Computed values

two-Si-backed N dangling-bond trap near Si3N4 on polar-face Al0.25Ga0.75N, 3.3 Å into the amorphous Si3N4 from interface 2, the N face, (000-1), of Al0.25Ga0.75N against Si3N4, total charge 0, reaction: N• + H2 → N-H + H
functional: r²SCAN+rVV10 + transition-state theory with a kT/h prefactor
remark: one path at one site in one model; the released atom ends up bonded, not free; more than one step, with one saddle converged; the reactants have a lower arrangement; not checked against measurements
log10(k_forward [s⁻¹]), ZPE included, at 125 °C: 9.5
log10(k_forward [s⁻¹]), ZPE included, at 400 °C: 11.1